Cu4SbAs (space group No. 99), neutral Sb vacancy defect, 24-atom supercell, referenced to the pure elements
functional: PBE
defect formation energy: 1.39 eV

KLaTi2O6 (space group No. 8), neutral O vacancy defect (site 1 of 4), 30-atom supercell, referenced to the pure elements
functional: PBE
defect formation energy: 5.06 eV

PdPtSbBi (space group No. 156), neutral antisite Pt on the Bi sublattice, 36-atom supercell, referenced to the pure elements
functional: PBE
defect formation energy: 0.98 eV

KZnLaH6 (space group No. 156), neutral H vacancy defect (site 2 of 2), 54-atom supercell, referenced to the pure elements
functional: RPBE
remark: doubtful: it includes the strain energy of another functional's geometry
defect formation energy: 0.86 eV

HfZr4C2N3 (space group Cm), neutral H interstitial, 30-atom cell, from the pure elements
functional: r2SCAN
remark: doubtful: it includes the strain energy of another functional's geometry
defect formation energy: 1.37 eV

HfTa2C3 (space group No. 164), neutral antisite Ta on the Hf sublattice, 24-atom supercell, referenced to the pure elements
functional: PBE
defect formation energy: 0.94 eV

tungsten(IV) sulfide (WS2), neutral S vacancy defect in a sheet, 36-atom simulation cell, S-rich chemical potentials
functional: PBE
defect formation energy: 2.83 eV

MgCd2Zn3O6 (space group No. 156), neutral Cd vacancy defect (site 2 of 2), 36-atom supercell, referenced to the pure elements
functional: LDA
defect formation energy: 4.73 eV

rock salt rubidium bromide (space group No. 225), neutral Rb vacancy defect, 32-atom simulation cell, Br-rich chemical potentials
functional: r2SCAN
remark: doubtful
defect formation energy: 1.19 eV

rock-salt YN (space group Fm-3m), neutral N vacancy, 32-atom cell, Y-rich
functional: AM05
remark: doubtful: it includes the strain energy of another functional's geometry
defect formation energy: -0.29 eV

TaSiC2 (space group No. 156), neutral C vacancy defect (site 6 of 6), 36-atom supercell, referenced to the pure elements
functional: PET-MAD-S 1.6 (machine-learned potential)
defect formation energy: 1.64 eV

Al3PAs2 (space group No. 119), neutral antisite As on the Al sublattice (next to 4 As), 30-atom supercell, referenced to the pure elements
functional: MS2
remark: doubtful: it includes the strain energy of another functional's geometry
defect formation energy: 2.77 eV

ZrSiTe (space group P4/nmm), neutral Si vacancy, 24-atom cell, from the pure elements
functional: optB88-vdW
remark: doubtful: it includes the strain energy of another functional's geometry
defect formation energy: 2.09 eV

Cd2Zn2SSe3 (space group No. 6), neutral S self-interstitial, 32-atom supercell, referenced to the pure elements
functional: PET-OMat-S (machine-learned potential)
defect formation energy: 1.20 eV

Zr2NbMoN4 (space group No. 25), neutral interstitial H atom, 32-atom supercell, referenced to the pure elements
functional: LDA
defect formation energy: 0.51 eV

BaFe2Al9 (space group P6/mmm), neutral Ba interstitial, 24-atom cell, from the pure elements
functional: PBEsol
remark: doubtful
defect formation energy: 4.57 eV

ZrSi5C6 (space group R3), neutral C vacancy (site 4 of 4), 24-atom cell, from the pure elements
functional: PBEsol
remark: doubtful: it includes the strain energy of another functional's geometry
defect formation energy: 3.73 eV

Ac3In (space group P63/mmc), neutral Ac vacancy, 24-atom cell, Ac-rich
functional: PBEsol
defect formation energy: 0.86 eV

zinc-blende AlP (space group F-43m), neutral Al-on-P antisite, 32-atom cell, P-rich
functional: PBEsol
remark: doubtful: it includes the strain energy of another functional's geometry
defect formation energy: 5.57 eV

Ti2HfCN2 (space group No. 156), neutral Hf vacancy defect, 24-atom supercell, referenced to the pure elements
functional: PBEsol
defect formation energy: 5.49 eV

YSc2InN4 (space group No. 10), neutral In vacancy defect, 32-atom supercell, referenced to the pure elements
functional: SevenNet-0 (machine-learned potential)
defect formation energy: 2.38 eV

ReMoW2S8, neutral S vacancy defect (next to 1 Mo, 1 Re and 1 W) in a sheet, 36-atom supercell, referenced to the pure elements
functional: PBEsol
defect formation energy: 1.43 eV

diamond cubic elemental silicon (space group No. 227), neutral interstitial Li atom, 54-atom supercell, referenced to the pure elements
functional: PBEsol
defect formation energy: 0.15 eV

Ca2ZnN2 (space group I4/mmm), neutral Zn-on-Ca antisite, 25-atom cell, from the pure elements
functional: TPSS
remark: doubtful: it includes the strain energy of another functional's geometry
defect formation energy: 2.87 eV